BaCa4Cd in P4/mmm; HSEsol; DOS within ~0.2 eV of EF 0.926 states/eV per atom; Hill shear modulus 9.82 GPa; VRH-averaged elastic modulus E 24.99 GPa; C11 30.58 GPa; C12 9.91 GPa; C13 14.99 GPa
NbMo2Al9 in Fmmm; r²SCAN (remark: without LO-TO splitting); highest Γ-point phonon frequency 408 cm⁻¹
Pb2HgS2Se in P-3m1; GGA-PBEsol; average volume per atom 25 A^3/atom
SnPb3CGe3 in P3m1; HSE; average volume per atom 27 A^3/atom
Cs2AgTlCl2F4 in I4/mmm; GW (G₀W₀@HSE06); computed E_gap 3.4 eV
N2SeS2O2 in C2/c; HSE06+D3(BJ); lowest Γ-point phonon frequency excluding acoustic modes (imaginary reported as negative) 33.64 cm⁻¹
Hf2GaSb3 in P-4m2, at 4.5 GPa; r²SCAN; computed E_gap 0.0 eV
MoSi2C3 in P3m1; PET-OMat-S (machine-learned potential); K0 206 GPa